At the mBEEF level, Sc8AsP3Sb4 (I4/mmm) (remark: doubtful: it includes the strain energy of another functional's geometry) shows an E_mix (ref. Sc₂AsSb and Sc₂PSb, both P4/mmm) of -1.886 meV/atom.
At the mBEEF level, tetragonal Sc₄AsPSb₂ (P4/mmm) (remark: doubtful: it includes the strain energy of another functional's geometry) shows an E_mix (ref. Sc₂AsSb and Sc₂PSb, both P4/mmm) of 2.263 meV/atom.